Simulation summary

formula & space group & system & method & surface energy γ [J/m²] \\
\hline
Sr2TmBiO6 (strontium thulium bismuth oxide) & P2_1/c & (11-3) facet & DFT (r2SCAN) & 1.3 \\